First-principles data

Q: What does r²SCAN give for diffusion of the pair of substitutional Cl and a vacancy on Ni sites in bulk NiAl (remark: this method missed its lab check)?
A: The migration barrier is 3.03 eV.

Q: What does HSE give for calcium substituting for tin (Ca_Sn) in rutile stannic oxide (charge 0, spin 1, about C2v symmetry, nucleus: Sn with 6 O at 1.99 to 2.08 Å, 4.78 Å from the atom with the most spin, mean of 2 alike)?
A: The net spin on the atom (in its Voronoi cell) is 0.000 electrons.

Q: What does HSE give for (Na, B)-codoped w-ZnO with Na on 8.33% and B on 8.33% of cation sites (σ = 0, monodomain, single SQS configuration, Zn40Na4B4O48) (remark: not checked against measurements)?
A: The elastic constant C11 is 170 GPa, the elastic constant C12 is 93 GPa, the elastic constant C13 is 86 GPa, the elastic constant C33 is 175 GPa and the elastic constant C44 is 40 GPa.

Task: estimate the ωB97M-V//r2SCAN+rVV10 result for the reaction CH4(g) + H* → CH3* + H2(g) (exchange with a surface group; the two bonds swap partners) at a surface Si atom on H-terminated 2×1 surface of 3C-SiC(001) (surface cell area 1.52 nm²) (remark: not checked against measurements).
Answer: activation barrier (from the adsorbed state) 3.54 eV, transition-state energy (relative to the separated reactants) 3.41 eV, reverse barrier (from the adsorbed products) 3.15 eV and overall barrier (largest rise from any state to a later one, desorption included) 3.54 eV

Task: estimate the HISS result for O-deficient site (V_O) with 2 H added, close to the a-HfO2/a-Al2O3 interface (depth in a-Al2O3 = 0.1 Å, relative to interface 1) (remark: one site in one model; includes a wider rearrangement of the stack; the same calculation in HSE06 missed its lab check).
Answer: transition level above valence band of amorphous HfO2 (+2/0) 4.37 eV

Q: What does r²SCAN give for Mg on Si's site next to Si on N's site in beta-Si3N4 in P63/m (on the N site with 3 Si neighbours at a mean 1.74 Å, net spin 0 μB at charge +3 and 1 μB at charge +2) (remark: it has rearranged away from the named sites; this method missed its lab check)?
A: The transition level above valence band (+3/+2) is 1.80 eV and the transition level below conduction band (+3/+2) is 3.19 eV.

Task: estimate the LC-ωPBE-D3(BJ)/SMD//B3LYP-D4 with no outer waters result for the aqueous conversion of [Bi(NH3)3(H2O)5]³⁺ (distorted dodecahedral, singlet) to [Bi(NH3)3(H2O)3]³⁺ (octahedral, singlet) (mass-balanced with liquid-phase water) (remark: not checked against measurements).
Answer: standard Gibbs energy change at 25 °C -14.2 kJ/mol

Q: What does HSE give for In-site Ti near the a-HfO2/a-In3GaZn2O8 interface (0.9 Å into the amorphous In3GaZn2O8 from interface 2, at a site bonded to 6 O, Fermi level at the VBM of amorphous In3GaZn2O8, against hcp Ti and tetragonal In) (remark: one site in one model; a hybrid's energy for a metal is a doubtful reference; not checked against measurements)?
A: The formation energy (charge +1) is -6.62 eV and the formation energy (charge 0) is -3.46 eV.

Q: What does r2SCAN ΔSCF on r2SCAN+rVV10 geometries give for an Al atom (bonded to 3 Cl, and to O of the surface) of intact adsorbed AlCl3 on AlN(10-10) with one OH on each surface Al atom and one H on each surface N atom (areal coverage of 1.08 per square nanometer) (remark: its lab check passed, but had no case like this; the surface is metastable, as it has a lower form; a bond of the surface opens)?
A: The core-level Al 2p3/2 binding-energy shift (relative to the substrate's own line) is 0.66 eV, the initial-state part of the Al 2p3/2 shift (relative to the substrate's own line) is -0.01 eV and the final-state (screening) part of the Al 2p3/2 shift (relative to the substrate's own line) is 0.67 eV.

Q: What does GGA-PBEsol give for Ba-substituted rocksalt SrO (8 Ba_Sr per 16-f.u. cell) (stress-free P1 structure, one SQS configuration) (remark: not checked against measurements)?
A: The lowest zone-center optical phonon (32-atom cell, no LO-TO splitting) is 60 cm-1 and the highest zone-center optical phonon (32-atom cell, no LO-TO splitting) is 404 cm-1.

Task: estimate the GGA-PBEsol result for interstitial B in NbSi2 in P6222 (remark: not checked against measurements).
Answer: formation energy relative to that of B's most stable site (extreme Si-rich limit, where a native defect costs no energy) 0.12 eV

Q: What does r2SCAN+rVV10 give for cation-anion co-doped m-Hf0.5Zr0.5O2 (P21/c), Sc on 3.12% of cation sites, F on 1.56% of anion sites (cell and ions relaxed to zero stress, single Zr16Hf15ScO63F SQS cell)?
A: The mean Born effective charge of Sc is 3.97 e, the mean Born effective charge of Hf is 5.17 e, the mean Born effective charge of Zr is 5.25 e, the mean Born effective charge of O is -2.60 e and the mean Born effective charge of F is -1.51 e.

Q: What does HSE06 ΔSCF on r2SCAN+rVV10 geometries give for an O atom (bonded to C, and to Hf of the surface; O-C 1.27 Å, O-surface Hf 2.20 Å) of intact adsorbed dicobalt hexacarbonyl tert-butylacetylene on HfO2(-111) (monoclinic, clean surface) (areal coverage of 0.76 per square nanometer) (remark: not checked against measurements; at best metastable, as a reacted form is lower)?
A: The core-level O 1s binding-energy shift (relative to O bonded to C in gaseous CCTBA) is -3.06 eV.

Q: What does r2SCAN-D4/SMD//B3LYP-D4 give for the aqueous cleavage of the Si-P bond of SiH2(OH)-PH2 (a cluster model of phosphorus-doped silicon) by water (helped by H3PO4) (3 additional explicit H₂O, etchant at 1 mol L⁻¹, associative reaction path) (remark: this method missed its lab check)?
A: The Gibbs energy barrier at 25 °C (largest rise from the reactants or any minimum reached first) is 67.1 kJ/mol and the log10 of the Eyring rate per bond in s⁻¹ (25 °C, 1 mol/L of etchant) is 1.0.

Task: estimate the HSE06 (partly with r2SCAN force constants) + T-matrix and Boltzmann transport result for yttrium substituting for zinc (Y_Zn) in rhombohedral indium gallium zinc oxide in R3m, rhombohedral (modeled as ordered, q = +1 defects at 1E20/cm³, no phonon scattering by electrons or holes) (remark: the same calculation in r2SCAN missed its lab check on dopants that give free carriers; the defect's scattering is probably a little low; the real, disordered material conducts heat much less well).
Answer: mean phonon-defect scattering rate from the force-constant change alone (0.5 THz) 0.041 ns⁻¹, mean phonon-defect scattering rate from the force-constant change alone (1 THz) 0.62 ns⁻¹ and mean phonon-defect scattering rate from the force-constant change alone (1.5 THz) 5.1 ns⁻¹

Q: What does transition-state theory on ωB97M-V//r2SCAN+rVV10 give for the reaction O-Si(OEt)3* + H2O → O-Si(OH)(OEt)2* + EtOH (co-reactant's ligand exchange; following O-H* + Si(OEt)4 → O-Si(OEt)3* + EtOH; the grafted Si is bonded to one O of the surface) on silanol-terminated SiO2(101) in the α-cristobalite structure, α_OH = 4.9 OH/nm² (single silanols only) (surface cell area 1.63 nm²) (remark: r2SCAN+rVV10 missed its lab check on barriers; a higher saddle may lie on the way)?
A: The log10 of the rate constant of crossing the barrier in s⁻¹ (from the adsorbed state, 300 °C) is -0.2 and the log10 of the rate constant of crossing the barrier in s⁻¹ (from the adsorbed state, 400 °C) is 1.5.